Calculated properties

* Hf1 O4 Zr1 [Pc, #7], Sc–vacancy defect pair (Sc_Hf–Va_O), on the O site with 2 Hf + 1 Zr neighbours at a mean 2.11 Å, net spin 0 μB at charge +1 and 1 μB at charge 0: HSE06 + one-dimensional multiphonon theory (remark: from an extrapolated curve; near or past the s-wave limit, so it only shows fast capture; such values missed their lab check badly, and real capture can be far faster) electron capture cross-section σn at 300 K via direct multiphonon emission, defect charge q = +1 before capture 5.8e-14 cm², electron capture cross-section σn at 150 K via direct multiphonon emission, defect charge q = +1 before capture 8e-14 cm², electron capture cross-section σn at 450 K via direct multiphonon emission, defect charge q = +1 before capture 5.1e-14 cm², direct multiphonon rate coefficient for electron capture at T = 300 K into the defect with initial charge q = +1 5.1e-07 cm³/s, activation energy of the electron capture cross-section near 300 K, charge state +1 -0.01 eV
* a-InGaZnO (In:Ga:Zn = 2:1:1), O atom (bonded to 1 In, 1 Ga and 1 Zn; 2.67 Å from the defect) at interstitial H (charge -1; as a hydroxyl; nearest metals Ga at 2.4 Å, In at 2.5 Å, Ga at 2.7 Å, Zn at 2.7 Å and In at 2.7 Å): r2SCAN (remark: such values missed their lab check; a learned potential made the glass; metals trap two of the electrons, and in HSE06 such forms are almost never as stable as charge +1; includes a lasting rearrangement of the glass) ¹⁷O C_Q 5.48 MHz, EFG tensor asymmetry 0.33
* Al₂O₃ on In₀.₅Ga₀.₅As(001) with As termination, O atom (bonded to 2 Al at 1.69 to 1.70 Å with an angle of 137°; 3.1 Å from the defect's centre; 1.4 Å into the amorphous Al2O3 from the interface) at an O vacancy (charge 0; 1.0 Å into the amorphous Al2O3 from the interface) in a stack: r²SCAN ΔSCF on HSE06 geometries (remark: atoms' shifts narrowly missed their lab check; one small model of the interface; the alloy is an ordered stand-in; includes a wider rearrangement of the stack) EB − ⟨EB⟩ for O 1s (average taken inside the amorphous Al₂O₃ without the defect) -2.13 eV
* Pd2Si [P-62m], Al on Pd's site, the lowest of the inequivalent sites: r2SCAN Bader charge on Al 1.94 e, Al site moment, m(Al) 0 μ_B, trace of the relaxation volume tensor 2.2 Å^3, nearest Al–Pd separation 2.64 Å, nearest Al–Si separation 2.71 Å